Computed values

Crystal	Case	Theory	Isotope shift of the harmonic wavenumber (³⁰Si in place of ²⁸Si at the defect's Si) [cm-1]
CuAu-type In0.5Ga0.5As	defect pair of a Si atom occupying a Ga lattice site and a Zn atom occupying a Ga lattice site (SiGa–ZnGa), In and Ga in alternate (001) planes (the real alloy is mostly random), charge 0, Cs symmetry, local vibrational mode: the 2nd highest of 3, mainly a stretch of As-Si	r²SCAN	-9.7